low-density non-crystalline InGaZnO₄ (mass density 5.53 g/cm³), Zn atom (neighbours O at 1.90, 1.99, 2.01 and 2.06 Å; nearest metal Ga at 2.73 Å; 2.07 Å from the defect) at an O vacancy (charge +2; the missing O was bonded to 1 In and 3 Zn; nearest metals Zn at 2.1 Å, In at 2.2 Å, Zn at 2.7 Å, Zn at 2.8 Å and Ga at 3.3 Å) | HSE06 on r²SCAN geometries (remark: such values missed their lab check; a learned potential made the glass) | ⁶⁷Zn quadrupole coupling constant (C_Q): -24.7 MHz | electric-field-gradient (EFG) asymmetry η: 0.48